First-principles data

According to DFT (PBEsol), monoclinic Pb2SiGe2 [Cm, no. 8] has an average of the 4 shortest interatomic distances from the Pb site of 2.829 angstrom.

According to hybrid DFT (HSE06), monoclinic PbZn3S2Se2 [Pm, no. 6] has an average of the 4 shortest interatomic distances from the Pb site of 2.836 angstrom.

According to DFT (r2SCAN), monoclinic CdPb3SSeTe2 [Cm, no. 8] has an average of the 4 shortest interatomic distances from the Pb site of 3.080 angstrom.

At the hybrid DFT (HSE06) level, monoclinic ordered Cd2PbSe1.5S0.5Te [C2, no. 5] shows an average of the 4 shortest interatomic distances from the Pb site of 3.010 angstrom.

At the DFT (r2SCAN) level, monoclinic ordered PbGe0.75Sn0.25 [Cm, no. 8] shows an average of the 4 shortest interatomic distances from the Pb site of 3.148 angstrom.

According to hybrid DFT (HSE06), monoclinic PbMgSSe [C2/m, no. 12] has an average of the 4 shortest interatomic distances from the Pb site of 2.932 angstrom.

At the DFT (r2SCAN) level, monoclinic zinc lead bismuth arsenide (Zn2Pb2Bi3As) [C2, no. 5] shows an average of the 4 shortest interatomic distances from the Pb site of 2.950 angstrom.

According to hybrid DFT (HSE06), monoclinic PbZn3Hg2S5Se [Cm, no. 8] has an average of the 4 shortest interatomic distances from the Pb site of 2.819 angstrom.

At the DFT (r2SCAN) level, monoclinic ordered PbZnS0.5TeSe0.5 [Pm, no. 6] shows an average of the 4 shortest interatomic distances from the Pb site of 3.042 angstrom.

According to DFT (r2SCAN), monoclinic ordered PbGe0.25Sn0.75 [P2, no. 3] has an average of the 4 shortest interatomic distances from the Pb site of 2.928 angstrom.

At the DFT (r2SCAN) level, monoclinic PbGeSi4 [Cm, no. 8] shows an average of the 4 shortest interatomic distances from the Pb site of 2.654 angstrom.

At the DFT (PBEsol) level, Pb2Cd2Se3Te [Pm] shows an average of the 4 shortest interatomic distances from the Pb site of 2.963 angstrom.